Computed values

tetragonal strontium gallium tantalate (Sr$_2$GaTaO$_6$) in I4/m, tetragonal, point defect Vac$_\text{Ga}$ by r2SCAN with HSE06 band edges -> transition level above valence band (+1/-3) 1.23 eV, transition level below conduction band (+1/-3) 4.43 eV
triclinic Ta$_2$Bi$_4$O$_{11}$ in P-1, triclinic, point defect N$_\text{O}$, crystallographic site 2i, (x, y, z) = (0.09, 0.61, 0.12) by hybrid DFT (HSE06) (remark: further charges may be stable) -> transition level above valence band (+3/-1) 1.27 eV, transition level below conduction band (+3/-1) 2.79 eV
orthorhombic Zn$_2$MgO$_3$ in Imm2, orthorhombic, point defect Cr$_\text{Mg}$ by r2SCAN with HSE06 band edges (remark: further charges may be stable) -> transition level above valence band (+2/+1) 1.89 eV, transition level below conduction band (+2/+1) 1.31 eV, transition level above valence band (+1/0) 3.19 eV, transition level below conduction band (+1/0) 0.01 eV
wurtz-kesterite SnCdAg$_2$S$_4$, point defect Sn$_\text{Cd}$ by r2SCAN+rVV10 with HSE06 band edges (remark: further charges may be stable) -> transition level above valence band (+2/0) 0.78 eV, transition level below conduction band (+2/0) 0.81 eV
NaVO2F2 in P21, F vacancy, site 2a at 0.36 0.5 0.24 by DD-RSH-CAM (remark: further charges may be stable) -> transition level above valence band (+1/0) 2.95 eV, transition level below conduction band (+1/0) 3.28 eV
monoclinic ordered Hf$_{0.5}$Zr$_{0.5}$O$_2$ in Pc, monoclinic, Al$_\text{Zr}$–Sc$_\text{Hf}$ center, alloy with ordered site occupancy by PBE0 (remark: Al_Zr–Sc_Hf(+2) can rearrange into a lower defect; the host may rearrange around Al_Zr–Sc_Hf(+2); the host may rearrange around Al_Zr–Sc_Hf(0); Al_Zr–Sc_Hf can rearrange into a lower defect) -> transition level above valence band (+2/0) 0.82 eV
trigonal ordered AgIn$_{0.5}$Ga$_{0.5}$O$_2$ in P-3m1, trigonal, point defect Mg$_\text{In}$ by r2SCAN with HSE06 band edges -> transition level above valence band (0/-1) 0.16 eV, transition level below conduction band (0/-1) 1.59 eV
X1-lutetium oxyorthosilicate, point defect Vac$_\text{O}$, 4e Wyckoff site, (x, y, z) = (0.4, 0.7, 0.5) by hybrid DFT (HSE06) (remark: further charges may be stable) -> transition level above valence band (+2/0) 3.47 eV, transition level below conduction band (+2/0) 2.88 eV
Ag2In2SeS3 in C2, N on S's site, site 2b at 0 0.25 0.5 by hybrid DFT (HSE06) -> transition level above valence band (0/-1) 0.42 eV, transition level below conduction band (0/-1) 0.92 eV
tetragonal MoIn$_2$O$_6$ in P4$_2$/mnm, tetragonal, point defect In$_\text{Mo}$ by DD-RSH-CAM -> transition level above valence band (-2/-3) 2.29 eV, transition level below conduction band (-2/-3) 0.82 eV
monoclinic Na$_2$Ge$_3$P$_3$ in C2/m, monoclinic, point defect Vac$_\text{Na}$, crystallographic site 4i, (x, y, z) = (0.17, 0, 0.36) by r2SCAN with HSE06 band edges (remark: further charges may be stable) -> transition level above valence band (0/-1) 0.25 eV, transition level below conduction band (0/-1) 1.48 eV
zircon-type scandium vanadate in I4$_1$/amd, tetragonal, point defect Va$_\text{V}$ by hybrid DFT (HSE06) (remark: further charges may be stable) -> transition level above valence band (-1/-2) 3.21 eV, transition level below conduction band (-1/-2) 1.03 eV, transition level above valence band (-2/-3) 3.34 eV, transition level below conduction band (-2/-3) 0.91 eV, transition level above valence band (-3/-5) 3.41 eV, transition level below conduction band (-3/-5) 0.83 eV
A-lanthana, point defect Vac$_\text{O}$ by DFT (r2SCAN) -> transition level above valence band (+2/+1) 2.99 eV, transition level above valence band (+1/0) 3.49 eV, transition level above valence band (0/-2) 4.17 eV
orthorhombic Hf$_2$N$_2$S in Immm, orthorhombic, point defect P$_\text{S}$ by r2SCAN with HSE06 band edges -> transition level above valence band (+1/0) 0.59 eV, transition level below conduction band (+1/0) 2.61 eV, transition level above valence band (0/-1) 0.79 eV, transition level below conduction band (0/-1) 2.41 eV
orthorhombic disilicon dinitride oxide (Si$_2$N$_2$O) in Cmc2$_1$, orthorhombic, Al$_\text{Si}$–Vac$_\text{N}$ center by PBE0 (remark: Al_Si–v_N(+2) can rearrange into a lower defect; Al_Si–v_N can rearrange into a lower defect) -> transition level above valence band (+2/0) 1.35 eV
β-germanium disulfide in P2$_1$/c, monoclinic, point defect P$_\text{S}$, 4e Wyckoff site, (x, y, z) = (0.07, 0.17, 0.6) by r2SCAN+rVV10 with HSE06 band edges -> transition level above valence band (+1/0) 1.32 eV, transition level below conduction band (+1/0) 2.14 eV, transition level above valence band (0/-1) 1.94 eV, transition level below conduction band (0/-1) 1.53 eV
tetragonal ordered Mg$_{0.5}$Cd$_{0.25}$Zn$_{0.25}$Se in I-42m, tetragonal, point defect Vac$_\text{Se}$ by DD-RSH-CAM -> transition level above valence band (+2/0) 2.03 eV, transition level below conduction band (+2/0) 1.42 eV
rhombohedral InY$_3$O$_6$ in R-3, rhombohedral, point defect Vac$_\text{Y}$ by hybrid DFT (HSE06) -> transition level above valence band (+2/+1) 0.85 eV, transition level below conduction band (+2/+1) 4.35 eV, transition level above valence band (+1/0) 1.21 eV, transition level below conduction band (+1/0) 3.99 eV, transition level above valence band (-2/-3) 1.86 eV, transition level below conduction band (-2/-3) 3.34 eV
Zn3In2Se6 in R3, Se on In's site, site 3a at 0 0 0.16 by hybrid DFT (HSE06) -> transition level above valence band (+1/0) 0.73 eV, transition level below conduction band (+1/0) 1.16 eV, transition level above valence band (0/-1) 1.04 eV, transition level below conduction band (0/-1) 0.84 eV
zinc-blende BP in F-43m, P vacancy by r2SCAN with HSE06 band edges (remark: further charges may be stable) -> transition level above valence band (+1/-1) 0.88 eV, transition level below conduction band (+1/-1) 1.08 eV, transition level above valence band (-1/-2) 1.49 eV, transition level below conduction band (-1/-2) 0.47 eV
monoclinic V$_2$O$_{11}$Se$_2$ in C2/c, monoclinic, point defect H$_\text{i}$ by hybrid DFT (HSE06) -> transition level above valence band (+1/0) 2.20 eV, transition level below conduction band (+1/0) 1.54 eV
argutite (germania), N$_\text{O}$–H$_\text{i}$ center by PBE0 (remark: N_O–H_i(+4) may not be converged) -> transition level above valence band (+4/+1) 0.52 eV
anatase TiO2 in I41/amd, interstitial Cl by r2SCAN with HSE06 band edges (remark: further charges may be stable) -> transition level above valence band (+3/+1) 1.70 eV, transition level below conduction band (+3/+1) 1.94 eV, transition level above valence band (+1/-1) 2.21 eV, transition level below conduction band (+1/-1) 1.42 eV
triclinic C$_{28}$H$_{20}$Br$_2$HgN$_8$O$_2$ in P-1, triclinic, point defect Vac$_\text{Br}$ by r2SCAN+rVV10 with HSE06 band edges (remark: further charges may be stable) -> transition level above valence band (+1/-1) 1.26 eV, transition level below conduction band (+1/-1) 1.24 eV
monoclinic hafnia, Ba$_\text{Hf}$–Vac$_\text{O}$ center by DFT (r2SCAN) -> transition level above valence band (0/-1) 3.90 eV, transition level above valence band (-1/-2) 4.43 eV, transition level above valence band (-2/-3) 4.72 eV
orthorhombic Sr$_7$GeN$_6$ in Pbcn, orthorhombic, point defect Cr$_\text{Ge}$ by r2SCAN with HSE06 band edges (remark: further charges may be stable) -> transition level above valence band (+2/+1) 1.37 eV, transition level below conduction band (+2/+1) 0.78 eV
columbite-type magnesium niobate, point defect Mg$_\text{i}$ by r2SCAN with HSE06 band edges -> transition level above valence band (+2/+1) 4.17 eV, transition level below conduction band (+2/+1) 1.03 eV
cubic magnesium orthosilicate (Mg$_2$SiO$_4$) in Fd-3m, cubic, point defect N$_\text{O}$ by hybrid DFT (HSE06) -> transition level above valence band (+1/0) 1.88 eV, transition level below conduction band (+1/0) 5.10 eV, transition level above valence band (0/-1) 3.36 eV, transition level below conduction band (0/-1) 3.62 eV
alpha-quartz SiO2 in P3221, Zr on Si's site next to a vacancy of Si by PBE0 (remark: Zr_Si–v_Si(-2) can rearrange into a lower defect; Zr_Si–v_Si(-2) may not be converged; Zr_Si–v_Si(-4) can rearrange into a lower defect; Zr_Si–v_Si(-4) has rearranged away from the named sites; Zr_Si–v_Si(-4) may not be converged; Zr_Si–v_Si can rearrange into a lower defect) -> transition level above valence band (-2/-4) 6.34 eV
CaSeO4 in I41/a, O vacancy by hybrid DFT (HSE06) (remark: further charges may be stable) -> transition level above valence band (+2/0) 1.70 eV, transition level below conduction band (+2/0) 4.08 eV
ZrSnS3 in Pnma, interstitial H by r2SCAN+rVV10 with HSE06 band edges -> transition level above valence band (+1/-1) 1.23 eV, transition level below conduction band (+1/-1) 0.30 eV
β-Ga2O3 in C2/m, F on O's site next to S on O's site by PBE0 -> transition level above valence band (+3/+1) 1.63 eV